formula  symmetry  case  method  remark  result
β-silicon nitride  -  Pt dopant on a Si site, charge +1, spin 1/2, about Cs symmetry  DD-PBE0 on HSE06 geometries  -  total spin-up minus spin-down population of the N atoms 0.57 electrons; total spin-up minus spin-down population of the Pt atoms 0.39 electrons; total spin-up minus spin-down population of the Si atoms 0.04 electrons
hafnia  Pca2_1, orthorhombic  pair made of an Al dopant on a Hf site and a Si dopant on a Hf site, charge -3, C1 symmetry, local vibrational mode: the 2nd highest of 2  PBEsol at r2SCAN's lattice  its lab check passed, but had no case like this; may lie within the host's longitudinal optical band  harmonic frequency ω 769 cm-1
(2×1)-reconstructed Si(100) carrying one Br on every dimer atom  -  etch step (*Si)2(*SiBr)SiBr + H(g) → Si-H-Si, with the radical bridging the two atoms whose bond has parted (H• breaking the Si-Si back bond), 1.18 nm² cell  RPBE//r2SCAN+rVV10  r2SCAN+rVV10 missed its lab check on barriers; semilocal DFT tends to lower or remove radicals' barriers; the saddle covers only a later part of the step  E_TS − E_IS 0.15 eV; transition state energy with respect to the separated reactants -0.37 eV
bare Mo(110)  -  reaction MoCl5 → MoCl4* + Cl* at a full inhibitor layer of acetic acid (bound by AcOH → C2H3O* + O* + ½ H2; 3.9 per nm²), 1.54 nm² cell, gas at 10 Pa  transition-state theory on rev-vdW-DF2//r2SCAN+rVV10  not checked against measurements; from a constrained structure, not a true saddle; with estimated vibrations  log10 of the net turnover frequency in s⁻¹ at 250 °C, neglecting competing reactions 4.1; log10 of the net turnover frequency in s⁻¹ at 400 °C, neglecting competing reactions 4.0; log10 of the net turnover frequency in s⁻¹ at 550 °C, neglecting competing reactions 1.4